| Crystal | Case | Method | Remark | l = 0 component of the spin population in the atom's PAW augmentation sphere [electrons] | p-projected spin density integrated over the atomic PAW sphere [electrons] |
|---|---|---|---|---|---|
| glassy InGaZnO4 | O atom (neighbours Zn at 1.93 Å (which has 4 O), In at 2.13 Å (5 O), In at 2.13 Å (5 O), Zn at 2.40 Å (6 O); 2.49 Å from the defect) at an O vacancy holding two H (charge +1; as two H on metals; the missing O was bonded to 1 Ga and 3 Zn; nearest metals Zn at 1.8 Å, Zn at 1.9 Å, Zn at 2.6 Å, Ga at 3.1 Å and In at 3.4 Å) | HSE06 on r²SCAN geometries | a learned potential made the glass; the structure isn't a minimum in HSE06; this form is never the stable one in HSE06 | 0.003 | 0.097 |